Simulation summary

Ti4Cu2AlPt3 in Amm2 by PET-OMat-S (machine-learned potential) => formation energy per atom -0.61 eV atom⁻¹
PbRuTeO6 in P312 by r2SCAN (remark: doubtful: it includes the strain energy of another functional's geometry) => formation energy per atom -1.24 eV atom⁻¹
Hf4ZrBN4 in I4/m by r2SCAN => formation energy per atom -1.79 eV atom⁻¹
Zr3Ni4Bi2Sb2 in I-42m by HSE06 => formation energy per atom -0.68 eV atom⁻¹
Nb5B2P in I4/mcm by r2SCAN => formation energy per atom -0.86 eV atom⁻¹
GaAlSe3 in C2/m, nanosheet, 1L by r2SCAN+D4 (remark: doubtful: it includes the strain energy of another functional's geometry) => formation energy per atom -0.71 eV atom⁻¹
TaRuCu2 in I4/mmm by HSE06 (remark: doubtful: it includes the strain energy of another functional's geometry) => formation energy per atom -0.13 eV atom⁻¹
Bi2OS2 in C2/m by WC => formation energy per atom -0.72 eV atom⁻¹
YSc3In2N6 in C2 by r2SCAN+D3(BJ)-ATM => formation energy per atom -1.42 eV atom⁻¹
TiMo2Ge6 in C222 by PET-OMat-S (machine-learned potential) => formation energy per atom -0.22 eV atom⁻¹
Ta4GeSi in P4/mcc by PBEsol => formation energy per atom -0.47 eV atom⁻¹
Sn2SiGeO6 in C2/m by r2SCAN+D3(BJ) => formation energy per atom -1.75 eV atom⁻¹
CrGe2F6 in P-1 by rVV10 => formation energy per atom -2.23 eV atom⁻¹
Pd4BiP in Cm by PBEsol => formation energy per atom -0.35 eV atom⁻¹
LaYNi4Sn2 in P-6m2 by vdW-DF (remark: doubtful: it includes the strain energy of another functional's geometry) => formation energy per atom -0.38 eV atom⁻¹
Mg6Te5Se in C2/m by LAK => formation energy per atom -0.85 eV atom⁻¹